- Ti3Co4Ga [R-3m], (01-18) surface: r2SCAN meta-GGA vacuum work function 4.37 eV
- triclinic Mg15AlSi15BAs24P8(1-10) slab [P1, No. 1]: r2SCAN meta-GGA (remark: may be polar) γ_surf 0.76 J/m^2
- orthorhombic NaCaBiMoO6 [Pna21, No. 33]: r2SCAN meta-GGA mass density 4.88 g/cc, energy relative to the most stable decomposition products 30 meV per atom, atomization energy per atom 5.05 eV per atom
- Hf6Tl3C4 [P-6m2]: r2SCAN meta-GGA compression modulus 141 GPa
- trigonal Ba7LaTa15TcO48 [P3, No. 143]: r2SCAN meta-GGA G-modulus 41 GPa, Young modulus 107 GPa
- hexagonal RaGe3 [P63/mmc, No. 194]: r²SCAN+rVV10 G-modulus 20 GPa, Young modulus 51 GPa
- tetragonal ZnBeAlPN4 [I-4, No. 82]: DD-r²SCANH with spin-orbit coupling theoretical bandgap 5.10 eV
- KIn3CrMo11S12 [P1]: r²SCAN+rVV10 mass density 5.56 g/cc, energy relative to the most stable decomposition products 65 meV per atom, atomization energy per atom 4.80 eV per atom
- rhombohedral Be3BN3(11-20) slab [R3m, No. 160]: r2SCAN meta-GGA γ_surf 1.57 J/m^2
- orthorhombic Hf2O(AsO4)2 [Cmce, No. 64]: r2SCAN meta-GGA formation enthalpy -2.48 eV per atom
- triclinic Co2Mn3O9 [P-1, No. 2]: r²SCAN+U V/N 9.1 Å³/atom
- rhombohedral strontium orthovanadate (Sr3V2O8) [R-3m, No. 166]: r2SCAN meta-GGA Wulff-shape surface energy Σγ_hkl A_hkl/ΣA_hkl 0.76 J/m^2, area fraction of the dominant facet family in the Wulff shape 25 %, flatness of the minimum-surface-energy crystal shape 1, Wulff shape elongation 1.06, particle sphericity from the Wulff construction 0.96, E_form (5 nm NP) -3.042 eV per atom